Simulation summary

surface dissociation step CH2NCHC* + * → CHNCHC* + H* on Co/Si-terminated CoSi(100) by harmonic transition-state theory on RPBE//rev-vdW-DF2 → log₁₀ of the forward rate constant kf (s⁻¹) at 200 °C 7.7, log₁₀ of the forward rate constant kf (s⁻¹) at 300 °C 8.7, log₁₀ of the forward rate constant kf (s⁻¹) at 400 °C 9.5, log10 of the reverse reaction rate per site in s⁻¹ at unit coverages and 300 °C 10.3
coherent interface of Rh(111) with Ru(0001), near-coincidence match 1:1, rotated through 0°, Ru layer strained in plane by -0.6% and -0.6% by RPBE (remark: the same calculation in r2SCAN missed its lab check; an idealized interface) → W_adh 4.24 J/m^2
gas-phase reaction AlEt3(NCMe) → AlEt3 + MeCN, NCMe: acetonitrile by ωB97M(2)//PBE0-D3(BJ) (remark: this method missed its lab check) → BDE_298 73.1 kJ/mol
the aqueous equilibrium NH3OH⁺ ⇌ NH2OH + H⁺, ligand, in any protonation state: hydroxylamine by ωB97M-V/SMD//B3LYP-D4 with 12 explicit outer waters plus a DLPNO-CCSD(T) correction found without them (remark: the method's mean absolute error on like measurements is 1.0 log units) → negative base-10 logarithm of the acid dissociation constant at 25 °C 6.1